Calculations on CsBiTe2 (R-3m) with PBEsol yield a wavenumber of the lowest-lying optical phonon at the Brillouin zone centre (negative if imaginary) of 43.99 1/cm.

Calculations on CuGa3Sb2Te2 (P-4m2, #115) with PET-MAD-S 1.6 (machine-learned potential) yield a wavenumber of the lowest-lying optical phonon at the Brillouin zone centre (negative if imaginary) of 50.81 1/cm, a mean phonon thermal conductivity κph at a temperature of 300 K of 16.77 W m⁻¹ K⁻¹, a lattice thermal conductivity κ⊥ (normal to c) at 300 K of 17.88 W m⁻¹ K⁻¹, a κL along the c axis at 300 K of 14.56 W m⁻¹ K⁻¹ and a mean phonon thermal conductivity κph at 300 K, excluding phonon-isotope scattering of 17.16 W m⁻¹ K⁻¹.